DFT results

Formula; System; Functional; Remark; Result
vacant Si site near the interface of SiO2 on 4H-SiC(1-100); interface 1, 1.9 Å deep in SiC (4H polytype), site with C coordination number 4; r²SCAN; "one site in one model; the defect moves or rebonds away from this site; its rebonding leaves an atom further out short of a bond; a broken-symmetry spin state; the same calculation in HSE06 missed its lab check"; "U_eff (q = +1) 0.71 eV; U_eff (q = 0) 0.39 eV"
interstitial Ga near the interface of amorphous Al2O3 on amorphous InGa3Zn2O8; 5.2 Å into the amorphous Al2O3 from interface 2, bonded to 4 O at charge +3, bonded to 1 O at charge +1; r²SCAN; "one site in one model; the same calculation in HSE06 missed its lab check"; U_eff (q = +2) -0.42 eV
an Al vacancy near the interface of SiO2 on the polar faces of Al0.25Ga0.75N; 3.1 Å into the Al0.25Ga0.75N from interface 1, the metal face, (0001), of Al0.25Ga0.75N against SiO2, at a site bonded to 4 N; HISS; "one site in one model; not converged with the cell's size; the same calculation in HSE06 missed its lab check"; U_eff (q = -1) 0.68 eV